the RPA on formation and cohesion (on PBEsol's orbitals) predicts that La$_2$IrSi$_3$ (P6/mmm) has a formation energy E$_f$ at the RPA level of -0.89 eV/atom.
the RPA on formation and cohesion (on PBEsol's orbitals) predicts that LiCaAs (Pnma) has a formation energy E$_f$ at the RPA level of -1.16 eV/atom and a cohesive energy in the random-phase approximation of 3.10 eV/atom.
the RPA on formation and cohesion (on PBEsol's orbitals) predicts that Li$_2$BaSn (Fm-3m) (remark: from white Sn) has a formation energy E$_f$ at the RPA level of -0.52 eV/atom.
the RPA on formation and cohesion (on PBEsol's orbitals) predicts that LiRh$_2$Al$_3$ (P-3m1) has a formation energy E$_f$ at the RPA level of -0.82 eV/atom and a cohesive energy in the random-phase approximation of 4.47 eV/atom.
the RPA on formation and cohesion (on PBEsol's orbitals) predicts that BaTl$_2$ (Imma) has a formation energy E$_f$ at the RPA level of -0.43 eV/atom and a cohesive energy in the random-phase approximation of 2.44 eV/atom.
the RPA on formation and cohesion (on PBEsol's orbitals) predicts that Na$_2$MgI$_4$ (I-4) has a formation energy E$_f$ at the RPA level of -1.33 eV/atom and a cohesive energy in the random-phase approximation of 2.41 eV/atom.
the RPA on formation and cohesion (on PBEsol's orbitals) predicts that Li$_3$In (Fm-3m) (remark: from fcc In) has a formation energy E$_f$ at the RPA level of -0.24 eV/atom.
the RPA on formation and cohesion (on PBEsol's orbitals) gives PdBi$_2$ (I4/mmm) a formation energy E$_f$ at the RPA level of -0.23 eV/atom and a cohesive energy in the random-phase approximation of 3.09 eV/atom.